Computed values

Within r2SCAN, the (10-11) InAl2F9 surface (P321, #150) is found to have a surface energy of 1.05 J/m^2.

Within r2SCAN, InGeSe3 (P-31m, #162) is found to have a magnetization M of 0.00 μB per atom.

Within r2SCAN, Ta2W5 (R-3m, #166) is found to have a bulk modulus B of 285 GPa.

Within DD-r2SCANH with spin-orbit coupling, Ag2CdSiSe2S2 (C2, #5) is found to have a computed bandgap energy of 2.07 eV.